GGA-PBEsol run on bare silicon (001) surface with a 2×1 reconstruction, band of the Ge-Si stretch of SiH2 bonded to Ge and Si (mixed with the rock of SiH2 bonded to Ge and Si; rock of SiH3 bonded to Si; 2 modes per cell) at the reacting site after the step Si2H6(g) → Si2H5* + H* (at neighbouring atoms of two dimers in one row (bare Si and bare Ge)), supercell cross-section 2.4 nm² (remark: the product may have lower forms) finished: average length of the stretching bonds = 2.381 angstrom